r2SCAN+rVV10 run on shorted capacitor of polar (Pca21) Hf0.5Zr0.5O2 (001) on W(110) and under Mo(110), 8 cation planes thick, ordered alloy, bcc W and bcc Mo strained to fit the film, abrupt single-domain model, polarization counted from cubic fluorite, polarized toward the top interface, at the interface that the polarization points toward (remark: not checked against measurements; the film reconstructed here) finished: areal density of O(film)–Mo(electrode) contacts = 11.4 per nm², d_min(O_film–Mo_electrode) = 2.11 angstrom, mean contact distance d(O_film–Mo_electrode) = 2.17 angstrom, areal density of Hf(film)–Mo(electrode) contacts = 13.9 per nm², d_min(Hf_film–Mo_electrode) = 2.79 angstrom, mean contact distance d(Hf_film–Mo_electrode) = 3.27 angstrom
r2SCAN+rVV10 run on MFM capacitor at V = 0 (film: Pca21 HfO2 (001), both electrodes: Mo (110)), 8 cation planes thick, bcc Mo strained to fit the film, abrupt single-domain model, polarization counted from cubic fluorite, at the interface that the polarization points away from (remark: not checked against measurements) finished: areal density of O(film)–Mo(electrode) contacts = 19.1 per nm², d_min(O_film–Mo_electrode) = 2.06 angstrom, mean contact distance d(O_film–Mo_electrode) = 2.19 angstrom, areal density of Hf(film)–Mo(electrode) contacts = 28.0 per nm², d_min(Hf_film–Mo_electrode) = 2.94 angstrom, mean contact distance d(Hf_film–Mo_electrode) = 3.43 angstrom
r2SCAN+rVV10 run on Mo(001)/Pca2_1-Hf0.5Zr0.5O2(001)/Mo(001) junction in short circuit, 8 cation planes thick, ordered alloy, bcc Mo strained to fit the film, abrupt single-domain model, polarization counted from cubic fluorite, at the interface that the polarization points away from (remark: not checked against measurements; the electrode is strained by up to 5.6%) finished: areal density of O(film)–Mo(electrode) contacts = 15.1 per nm², d_min(O_film–Mo_electrode) = 2.10 angstrom, mean contact distance d(O_film–Mo_electrode) = 2.18 angstrom, areal density of Hf(film)–Mo(electrode) contacts = 9.5 per nm², d_min(Hf_film–Mo_electrode) = 2.91 angstrom, mean contact distance d(Hf_film–Mo_electrode) = 3.54 angstrom
r2SCAN+rVV10 run on Mo(111)/Pca2_1-ZrO2(111)/Mo(111) junction in short circuit, 6 cation planes thick, bcc Mo strained to fit the film, abrupt single-domain model, polarization counted from cubic fluorite, at the interface that the polarization points toward (remark: not checked against measurements; the electrode is strained by up to 6.8%) finished: areal density of O(film)–Mo(electrode) contacts = 6.6 per nm², d_min(O_film–Mo_electrode) = 2.01 angstrom, mean contact distance d(O_film–Mo_electrode) = 2.04 angstrom, areal density of Zr(film)–Mo(electrode) contacts = 26.3 per nm², d_min(Zr_film–Mo_electrode) = 3.08 angstrom, mean contact distance d(Zr_film–Mo_electrode) = 3.49 angstrom
r2SCAN+rVV10 run on short-circuited MoN(0001)/Pca2_1-Hf0.5Zr0.5O2(001)/MoN(0001) heterostructure with each electrode terminated by its Mo plane, 8 cation planes thick, ordered alloy, NiAs-type MoN strained to fit the film, abrupt single-domain model, polarization counted from cubic fluorite, at the interface that the polarization points away from (remark: not checked against measurements; the electrode is strained by up to 8.1%) finished: areal density of O(film)–Mo(electrode) contacts = 22.7 per nm², d_min(O_film–Mo_electrode) = 2.16 angstrom, mean contact distance d(O_film–Mo_electrode) = 2.21 angstrom, areal density of Hf(film)–Mo(electrode) contacts = 11.4 per nm², d_min(Hf_film–Mo_electrode) = 2.96 angstrom, mean contact distance d(Hf_film–Mo_electrode) = 3.55 angstrom